DFT results

Cu2AuNbTe4 (P-42m), carriers: holes by PBEsol, with HSE06's band energies → ρ_acoustic/ρ_total for holes, to the nearest 5% 15 %, m*_DOS,h (HSE06 bands) 0.36 m0
Be5Te4S (I-4), carriers: holes by PBEsol, with HSE06's band energies → ρ_acoustic/ρ_total for holes, to the nearest 5% 20 %, m*_DOS,h (HSE06 bands) 0.52 m0
InAlSb2 (I-42d), carriers: holes by PBEsol, with HSE06's band energies → ρ_acoustic/ρ_total for holes, to the nearest 5% 20 %, m*_DOS,h (HSE06 bands) 0.50 m0
CdBe3Te4 (P-4m2), carriers: holes by PBEsol, with HSE06's band energies → ρ_acoustic/ρ_total for holes, to the nearest 5% 5 %, m*_DOS,h (HSE06 bands) 0.35 m0